r²SCAN+rVV10 shifted to the HSE06 gap predicts that K2InAsCl6 [R3, no. 146] has a refractive index at long wavelengths of 2.23, an electronic permittivity of 4.98, a refractive index at 589 nm of 2.64, a birefringence at long wavelengths of 0.018, a birefringence at 589 nm of 0.023 and an onset of direct absorption at 1 per μm of 1.66 eV.
r²SCAN+rVV10 predicts that Cs2U3S8 [C2/m, no. 12] has a mean electron mass of 1.10 m_e.